First-principles data

formula	space group	system	method	result
Cu₂GaBSe₄	I-4, no. 82	-	r²SCAN + spin-orbit coupling	intrinsic a-axis conductivity normalised by the relaxation time τ at 900 K 0.0026 ×10¹⁸ per Ω m s; intrinsic σ/τ along c at 900 K 0.0026 ×10¹⁸ per Ω m s
Li₂In₂SiS₆	Cc, no. 9	p-type conduction	r²SCAN + spin-orbit coupling	Seebeck coefficient (1e+18 cm⁻³ doping, 600 K) 701 μV/K; Seebeck coefficient (1e+19 cm⁻³ doping, 600 K) 503 μV/K; Seebeck coefficient (1e+20 cm⁻³ doping, 600 K) 308 μV/K; Seebeck coefficient (1e+21 cm⁻³ doping, 600 K) 129 μV/K
CaHfTeO₆	P-31c, no. 163	-	HSE06	high-frequency dielectric constant 3.32; n 1.82; birefringence 0.206; normal-incidence reflectivity from ε_∞ 0.085; electronic polarizability α_e 12.7 Å³ per formula unit
Pr₅As₂O₁₀Cl	C2/m, no. 12	-	r²SCAN	V/N 16.4 A^3/atom
MnSn₂Te₄	C2/m, no. 12	-	r²SCAN+rVV10	Mn RMS displacement per axis at 0 K 0.054 Å; Sn RMS displacement per axis at 0 K 0.045 Å; Te RMS displacement per axis at 0 K 0.043 Å
Ba2ScTaS6	P21/c	-	r²SCAN	highest polar longitudinal optical phonon frequency 390 cm⁻¹
Mg2HgSe3	Cc	-	r²SCAN+rVV10	heat of formation -1.03 eV per atom
KCaP₃O₉	P-6c2, no. 188	-	r²SCAN	highest polar longitudinal optical phonon frequency 1334 cm⁻¹